{"compound": "α-cristobalite SiO2(101) with 4.9 single silanols per nm²", "system": "loss peak (mostly the O-H stretch of weakly hydrogen-bonded OH bonded to Si; the higher in wavenumber of 2 such) in the infrared difference spectrum (after less before, reacting groups only, field normal to the surface, 20 cm-1 line width) of the step O-H* + Hf(MeCp)2Me(OMe) → O-Hf(MeCp)2(OMe)* + CH4, 1.6 nm² cell", "method": "r²SCAN+rVV10", "remark": "such values missed their lab check in r2SCAN+rVV10; the product may have lower forms", "harm. freq. [1/cm]": 3773}
{"compound": "bare Ta(110) slab", "system": "F atom (bonded to 3 Ta of the surface; one of 3 alike) of reacted ClF3 (split into Cl (on Ta) and 3 × F (on Ta)), coverage 0.81 per nm²", "method": "RPBE ΔSCF on r²SCAN+rVV10 geometries", "remark": "not checked against measurements; other products may be lower", "ΔE_B(F 1s) + Φ(adsorbate-free surface), relative to the average over 3 F bonded to Cl in gaseous ClF3 [eV]": -2.93}
{"compound": "regular Si-O bond near the interface of HfO2 on Si(001)", "system": "0.1 Å into the Si from interface 2, the lower (001) face of Si against HfO2, total charge 0, reaction: Si-O + H2 → Si-H + H-O", "method": "r²SCAN+rVV10", "remark": "one path at one site in one model; not checked against measurements", "forward activation energy [eV]": 2.28}
{"compound": "adsorbate-free Co(0001) surface", "system": "ordered monolayer of the alcohol C18H38O (R-OH → RO* + ½ H2, R = octadecyl), 3.81 molecules per nm², 1 per cell", "method": "rev-vdW-DF2", "remark": "this kind of calculation missed its lab check; such tilts were far too large", "chain tilt with respect to the substrate normal [deg]": 47}
{"compound": "reaction Ir(CH2CHCHCH2)(Cp)* + O* → Ir(Cp)* + CH2CHCHCH2O* on Ir(211) precovered with 7.7 O per nm²", "system": "1.82 nm² cell", "method": "r²SCAN+rVV10//rev-vdW-DF2", "remark": "the same calculation in rev-vdW-DF2 missed its lab check on clean surfaces' barriers; the barrier may be too high, as the path starts above the reactants' lowest state; the barrier may be too low, as DFT didn't follow the whole path; DFT didn't follow the whole path", "transition-state energy relative to the separately adsorbed reactants [eV]": 2.06}
{"compound": "near-interface Ge vacancy in pseudomorphic Ge on Si(001)", "system": "8.0 Å into the Ge from interface 1, at a site bonded to 4 Ge", "method": "TASK", "remark": "one site in one model; shallow levels aren't counted", "stable defect charge at E_F − E_V = 0, with E_V that of Ge [e]": -1, "charge state of lowest formation energy at the Ge conduction band minimum [e]": -2}
{"compound": "interstitial S in the W(100) subsurface", "system": "1.2 S atoms/nm², most stable site 2.15 to 4.3 Å deep", "method": "RPBE on rescaled rev-vdW-DF2 geometries", "remark": "the same calculation in rev-vdW-DF2 missed its lab check on pure metals; a host atom moved far off its site", "absorption energy (μ_S = E(H2S) − E(H2), gas-phase references, exothermic negative) [eV]": 3.39, "energy referenced to sulfur adsorbed on the surface [eV]": 6.02}
{"compound": "Bi_3/TiO2(110) (rutile, clean surface)", "system": "lowest heaped or upright form", "method": "r²SCAN+rVV10", "remark": "depends on the slab's thickness", "shortest Bi-Bi distance in the cluster [Å]": 2.79, "nearest-neighbour distance to surface O [Å]": 2.17, "net atomic charge summed over the cluster, Bader method [e]": 1.00, "total Hirshfeld spin moment of the cluster [μ_B]": 0.0, "cluster–substrate binding energy excluding the relaxation of the detached cluster (positive = bound) [eV]": 1.68}
{"compound": "4H-SiC", "system": "hydrogen–vacancy defect pair (H_{i}–v_{Si}), on the hexagonal site of Si, net spin 1 μB at charge 0 and 2 μB at charge -1", "method": "HISS", "remark": "may be a broken-symmetry spin state; the spin is unsure; such values missed their lab check", "vertical emission energy for recombination of a conduction band electron with the defect in charge state 0 [eV]": 1.41, "vertical photoionization energy for electron emission from charge state -1 [eV]": 2.14, "E_em for hole capture at q = -1 (vertical, if radiative) [eV]": 1.54, "optical ionization energy (vertical) for hole detrapping from charge 0 [eV]": 2.27}
{"compound": "w-AlN(0001) capacitor (Pt(111) electrodes, shorted, V = 0)", "system": "8 cation planes thick, fcc Pt strained to fit the film, abrupt single-domain model, with 1 N added for each outermost cation at its top interface, at the top electrode", "method": "PBEsol with a finer k-mesh on r²SCAN+rVV10 geometries", "remark": "the same calculation in r2SCAN+rVV10 missed its lab check; an electrode reconstructed; includes any change in the interface's bonding", "ΔΦ_B for electrons (P away from electrode − P toward electrode) [eV]": 1.64}
{"compound": "gas-phase ligand exchange between TaH3F2 and BH3 to form TaH4F and BH2F", "method": "PBE0-D3(BJ)//ωB97X-D3(BJ)", "remark": "not checked against measurements", "enthalpy change of the reaction at 298 K [kJ mol⁻¹]": 81.9}
{"compound": "ordered Hf0.5Zr0.5O2", "space_group": "#7", "system": "carbon dopant on an oxygen site (C_{O}), on the O site with 2 Hf + 2 Zr neighbours at a mean 2.19 Å, net spin 1 μB at charge +3 and 0 μB at charge +2", "method": "DD-r²SCAN", "remark": "it has rearranged away from the named sites; the host also self-traps holes; such values missed their lab check", "emission linewidth at 0 K for hole capture by the +2 charge state [eV]": 0.53}
{"compound": "initially bare NbN(100) with 5.2 N per nm² removed and 3 F put in place of each", "system": "removal of one surface atom as NbF5(g), 0.78 nm² cell", "method": "RPBE//r²SCAN+rVV10", "remark": "not checked against measurements; a rebuilt layer, which a real surface needn't reach; an upper bound; the slab may be too thin", "removal energy at the easiest site found, with any ligands taken from the surface [eV]": 1.85}
{"compound": "H-modified Mo(110) (10.7 H nm⁻² added to the bare surface)", "system": "recoil ejection of H from the surface, kick along the outward normal to the H atom, which has 3 H-Mo bonds to the surface and is outermost, 0.84 nm² cell at 0 K", "method": "r²SCAN molecular dynamics", "remark": "not checked against measurements", "estimated residual outward kinetic energy of H after escape, for a recoil energy of 3.305 eV [eV]": 0.08, "estimated residual outward kinetic energy of H after escape, for a recoil energy of 4.763 eV [eV]": 1.56}
{"compound": "β-Si3N4", "space_group": "P63/m", "system": "vanadium (V, which isn't a vacancy) on Si's site, charge -2, spin 3/2, about Cs symmetry, nucleus: Si with 4 N at 1.65 to 1.77 Å, 3.0 Å from the atom with the most spin, mean of 2 alike", "method": "hybrid DFT (HSE06)", "remark": "the isotropic part lacks core polarization", "²⁹Si HFC A_xx (principal value of smallest magnitude) [MHz]": -8.87, "intermediate-magnitude principal value of the ²⁹Si hyperfine tensor [MHz]": -9.27, "²⁹Si principal hyperfine coupling constant of largest magnitude [MHz]": -11.4}
{"compound": "monoclinic HfO2", "system": "nitrogen–niobium defect pair (N_{i}–Nb_{Hf}), charge -1, spin 1/2, about C1 symmetry, nucleus: N with 1 O at 1.43 Å, 1 Nb at 2.10 Å and 2 Hf at 2.12 to 2.18 Å, part of the defect, 2.1 Å from the atom with the most spin", "method": "hybrid DFT (HSE06)", "remark": "this charge is never the stable one", "¹⁴N isotropic hyperfine coupling constant [MHz]": -3.21, "nitrogen-14 anisotropic hyperfine parameter (A∥ − a)/2 [MHz]": 1.28, "C_Q(¹⁴N) [MHz]": 7.25, "η_EFG": 0.31, "spin density integrated over the atom's Voronoi cell [electrons]": 0.022, "N_s↑ − N_s↓ in the atom's PAW sphere [electrons]": -0.001}
{"compound": "amorphous multicomponent oxide with In, Ga and Zn cations in a mole ratio of 1:1:4", "system": "Zn atom (bonded to 4 O; 3.74 Å from the defect) at an O vacancy with one H 3.4 Å away (charge -1; as H on metal; the missing O was bonded to 1 Ga and 2 Zn; the metals nearest to the vacant site are Zn at 1.6 Å, Zn at 1.7 Å, Zn at 2.1 Å, Zn at 2.2 Å and Zn at 3.3 Å)", "method": "DFT (r2SCAN)", "remark": "not checked against measurements; a learned potential made the glass; it may ionize in a larger cell; metals trap two of the electrons, and in HSE06 such forms are almost never as stable as charge +1; includes a lasting rearrangement of the glass; without the cell's charged background, about 0.2 eV higher per unit of positive charge; with the core hole its sign may differ", "initial-state Zn 1s core-level shift (CLS) from the mean Zn binding energy in the defect-free film [eV]": -0.07, "initial-state Zn 1s core-level binding energy shift relative to the same atom in the defect-free structure [eV]": 0.00}
{"compound": "an extra O atom in amorphous Ti38B25N37", "system": "mean over cells", "method": "r²SCAN on a learned potential's geometries", "remark": "a learned potential made the glass", "mean jump length along the easiest percolating path [Å]": 1.2}
{"compound": "wurtzite GaN", "space_group": "#186", "system": "indium–fluorine defect pair (In_{Ga}–F_{N}), charge +1, spin 1/2, about Cs symmetry, nucleus: Ga with 4 N at 1.93 to 1.95 Å, 3.26 Å from the atom with the most spin, mean of 2 alike", "method": "r²SCAN on HSE06 geometries", "remark": "this charge is never the stable one; the isotropic part lacks core polarization; in a test radical the isotropic part was over 25% off the all-electron value", "⁶⁹Ga isotropic hyperfine coupling [MHz]": 35.8, "b(⁶⁹Ga) (axial hf term, A∥ = a + 2b) [MHz]": 2.23}
{"compound": "aqueous conversion of [Bi(C2H6NO)(C2H8NO)(H2O)4]³⁺ (distorted pentagonal bipyramidal, singlet, ligand bound by 1 alcohol O, 1 alcohol OH and 1 amine N, protonated at amine N and coordinated alcohol O) to [Bi(C2H7NO)2(H2O)5]³⁺ (pentagonal bipyramidal, singlet, ligand bound by 1 alcohol O and 1 amine N, protonated at alcohol O and amine N)", "system": "balanced by liquid water; ligand, in any protonation state: ethanolamine", "method": "r²SCAN-D4/SMD//B3LYP-D4 with no outer waters", "remark": "not checked against measurements", "standard Gibbs energy change at 25 °C [kJ mol⁻¹]": 26.0}
{"compound": "Cu", "space_group": "Fm-3m", "system": "Co-P pair (Co on Cu's site and P on Cu's site), 108-site supercell, 2.44 Å apart, on lattice sites 2.53 Å apart, sharing 4 host neighbours", "method": "RPBE on rescaled r²SCAN geometries", "remark": "the same calculation in r2SCAN missed its lab check on indium's pairs in Cu and Ag", "pair binding energy (positive when binding is favorable) [eV]": 0.166}
{"compound": "amorphous In-Ga oxide (In:Ga = 2:1)", "system": "In atom (with a share of the trapped electrons; neighbours O at 2.09, 2.23, 2.31 and 2.49 Å; nearest metal Ga at 3.34 Å; 3.39 Å from the defect) at interstitial H (charge -1; as a hydroxyl; nearest metals Ga at 2.6 Å, In at 2.7 Å, In at 2.7 Å, In at 2.8 Å and Ga at 3.0 Å)", "method": "DFT (r2SCAN)", "remark": "a learned potential made the glass; it may ionize in a larger cell; metals trap two of the electrons, and in HSE06 such forms are almost never as stable as charge +1", "n_s(defect) − n_s(no defect) within the same atom's sphere": 0.20}
{"compound": "cubic CdTe", "system": "native tellurium interstitial (Te_{i}), net spin 0 μB at charge +2 and 1 μB at charge +1", "method": "DD-r²SCAN", "remark": "the same atoms are lower as another defect", "(2+/+) charge transition level above the VBM [eV]": 0.11, "(2+/+) charge transition level below the CBM [eV]": 1.68}
{"compound": "interstitial H in amorphous In-Ga-Zn oxide (In:Ga:Zn = 3:1:2)", "system": "mean over samples", "method": "DD-PBE0 + transition-state theory with r²SCAN prefactors", "remark": "a learned potential made the glass; the activation energy is too high, to judge by measurements", "common logarithm of the defect's effective diffusion coefficient in cm² s⁻¹, 100 °C, E_F = E_C, trapping at charge -1 included": -17.6}
{"compound": "initially clean Si(111)-(2×2) adatom–rest-atom surface after adsorption of 3.9 I atoms per nm²", "system": "1.53 nm² cell", "method": "r²SCAN+rVV10", "remark": "a rebuilt layer, which a real surface needn't reach", "mean net atomic charge (Bader) of added I with 1 Si neighbours [e]": -0.52, "mean I-Si bond length for added iodine bonded to 1 Si [Å]": 2.470}
{"compound": "amorphous multicomponent oxide with In, Ga and Zn cations in a mole ratio of 3:1:1", "system": "O atom (bonded to 1 In, 1 Ga and 1 Zn; 3.45 Å from the defect) at interstitial H (charge -1; as H on metal; nearest metals Zn at 1.6 Å, In at 2.0 Å, In at 2.7 Å, Ga at 3.1 Å and In at 3.4 Å)", "method": "DFT (r2SCAN)", "remark": "not checked against measurements; a learned potential made the glass; usually not the lowest form at this charge; without the cell's charged background, about 0.2 eV higher per unit of positive charge; with the core hole its sign may differ", "initial-state O 1s core-level shift (CLS) from the mean O binding energy in the defect-free film [eV]": -0.20, "initial-state O 1s core-level binding energy shift relative to the same atom in the defect-free structure [eV]": -0.03}
{"compound": "6-layer MoS2 slab with layer registry AbA BcB CaC AbA CaC AbA, anions in capitals", "system": "sites lettered from the bottom, anions in capitals", "method": "HSE06 on r²SCAN+rVV10 geometries", "remark": "not checked against measurements", "V_2 − V_1 (mean electrostatic potential at each layer's atoms, layers numbered from the bottom) [mV]": -43.3, "V_3 − V_2 (mean electrostatic potential at each layer's atoms, layers numbered from the bottom) [mV]": -51.4, "V_4 − V_3 (mean electrostatic potential at each layer's atoms, layers numbered from the bottom) [mV]": -50.7, "V_5 − V_4 (mean electrostatic potential at each layer's atoms, layers numbered from the bottom) [mV]": 49.4, "V_6 − V_5 (mean electrostatic potential at each layer's atoms, layers numbered from the bottom) [mV]": -55.9}
{"compound": "am-In2O3", "system": "O atom (neighbours In at 2.15 Å (which has 5 O), In at 2.16 Å (5 O), In at 2.27 Å (4 O), In at 2.33 Å (6 O); 2.94 Å from the defect) at an O vacancy (charge 0; the missing O was bonded to 3 In; nearest metals In at 1.9 Å, In at 2.0 Å, In at 2.3 Å, In at 2.5 Å and In at 3.4 Å), 1 eV broadening, energy scale calibrated to ZnO's measured peak", "method": "r²SCAN with half a core hole", "remark": "such values missed their lab check; a learned potential made the glass; it may ionize in a larger cell; includes a lasting rearrangement of the glass", "O K-edge onset energy (σ = 0.25 Mb) [eV]": 531.05, "O K-edge absorption centroid position in the 528–548 eV window [eV]": 538.00, "O K-edge XAS peak position (1st of 2 peaks) [eV]": 533.2, "energy of the 2nd of 2 peaks in the O K-edge XANES [eV]": 538.2}
{"compound": "amorphous oxide of In and Ga in the atomic ratio 1:5", "system": "O atom (bonded to 2 In and 2 Ga; 3.36 Å from the defect) at an O vacancy holding one H (charge +1; as H on metal; the missing O was bonded to 1 In and 2 Ga; nearest metals Ga at 1.7 Å, In at 2.1 Å, Ga at 2.3 Å, Ga at 3.2 Å and Ga at 3.4 Å)", "method": "LAK on r²SCAN geometries", "remark": "such values missed their lab check; a learned potential made the glass", "¹⁷O QCC (C_Q) [MHz]": 2.68}
{"compound": "monoclinic BiSbTe3", "space_group": "#10", "system": "palladium at an interstitial site (Pd_{i}), an ordered alloy", "method": "r²SCAN+rVV10", "d_min(Pd–Te), q = 0 [Å]": 2.67}
{"compound": "uncovered, distorted (100) face of TaN in its cubic phase", "system": "O atom (bonded to 2 Ta of the surface) of adsorbed atomic O, coverage 0.65 per nm²", "method": "r²SCAN ΔSCF on r²SCAN+rVV10 geometries", "remark": "its lab check passed, but had no case like this; the thin slab distorts; the surface is metastable, as it has a lower form; a lower magnetic state wasn't used; the slab is probably too thin, so it may be 0.4 eV off; a bond of the surface opens", "O 1s binding energy (referenced to the Fermi level, calibrated to one measured line) [eV]": 530.43}
{"compound": "elementary step AlH2* + * → AlH* + H* on NiAl(100) with Al termination", "method": "rev-vdW-DF2", "remark": "this method puts whole depositions too far uphill", "Δ_rE for separately adsorbed species [eV]": -0.29}